SCAN predicts that NiAs-type SnCu has a mean density of states in a window of roughly ±0.4 eV centred on EF of 0.313 states/eV per atom.
LDA gives a two-dimensional structure of ordered HfTe0.5Se1.5 (#164) (1 layer) an E_vac − EF of 5.33 eV.
PBE gives KLaZrSnO6 (#139) an effective mass of electrons of 2.55 mₑ.
MACE-MPA-0 (machine-learned potential) predicts that Pb4SnTe4S (#12) has a formation enthalpy of -0.42 eV per atom.
LDA gives ordered WSe1.25Te0.75 (#156) (remark: doubtful: it includes the strain energy of another functional's geometry) a formation enthalpy of -0.38 eV per atom.
PET-MAD-S 1.6 (machine-learned potential) gives Zr2Sc4VTe2 (#38) a GH of 37.40 GPa, a Young's modulus (Voigt–Reuss–Hill average) of 95.26 GPa, an ω_max(Γ) of the simulation cell of 277.8 cm^-1, an excess enthalpy over a mechanical mixture of P-62m Zr6VTe2 and P-62m Sc6VTe2 of -27.45 meV per atom, a ν (Hill average) of 0.273 and a longitudinal acoustic velocity (polycrystalline average) of 4.668 km/s.
PBE predicts that Hf_Al in Al2PBi (#166) (under -1.2% of biaxial strain in the (0001) plane, 12.5% Hf) has a mean density of states in a window of roughly ±0.4 eV centred on EF of 0.450 states/eV per atom.
PBE+D3(BJ) gives a sheet of WMoTe4 (Pm) (2 layers) a mean density of states in a window of roughly ±0.2 eV centred on EF of 0.226 states/eV per atom.
PBEsol predicts that Au3CuSn4 (1 0 0) (#12) (5.4 Å film) has a surface energy of 1.01 J/m².
MACE-MPA-0 (machine-learned potential) predicts that NaLiS3 (Cmc21) has a formation enthalpy of -0.69 eV per atom.
PBE gives K_Ba (site 1 of 2) in Ba3HfTi2O9 (#25) (1 in 6) (remark: doubtful) a substitution energy E_sub of 4.08 eV.
PBEsol predicts that ordered Ga0.2Al0.2In0.6Sb (#8) has a volume per atom of 32.2 Å³ per atom.